Calculated properties

We ran r2SCAN on HoPt(211) [Pnma] and found that its workfunction is 3.39 eV.
We ran r2SCAN on Ir$_{2}$PtGe$_{7}$(112) [I4/mmm] and found that its workfunction is 4.65 eV.
When Fe$_{2}$GaB$_{2}$(010) [Cmmm] is calculated with r2SCAN, the workfunction is 4.76 eV.
When MnIrBi$_{4}$(012) [P2$_{1}$2$_{1}$2] is calculated with r2SCAN+rVV10, the workfunction is 4.22 eV.